DFT results

We ran OFR2 on Au3InBi (space group P3m1, trigonal) (+2% (0001) biaxial strain) (remark: doubtful) and found that its energy relative to the unstrained cell is 6.236 meV/atom. When Sb4MnSe8 (space group R-3m, rhombohedral) is calculated with PBEsol+SOC, the magnetic moment is 0.29 μB per atom. We ran PBEsol0 on ZnIn2PbAs4 (space group I-42m) and found that its theoretical smallest direct gap is 0.396 eV. When Mn3Co2Pt3Ni4 (space group P2/m, monoclinic) (+2.25% shear deformation between [100] and [010]) is calculated with vdW-DF2, the theoretical band gap is 0.00 eV. We ran MS-B86bl on MnAl (space group P4/mmm) (spins up-up-down) (remark: doubtful) and found that its energy relative to the parallel start is 86.73 meV per Mn atom. We ran LAK on molybdenum mononitride (MoN) (space group Pnma, orthorhombic) (-2.4% uniaxial deformation along [001], cell otherwise fixed) and found that its density of states within about 0.2 eV of the Fermi level is 0.353 states/eV per atom. We ran RPA@PBEsol on Heusler MnCo2Sb (space group Fm-3m, cubic) (remark: doubtful: it includes the strain energy of another functional's geometry) and found that its formation energy is -0.13 eV per atom. When VRu3 (space group Pm-3m) is calculated with HSE06, the volume is 13.2 Å³ per atom.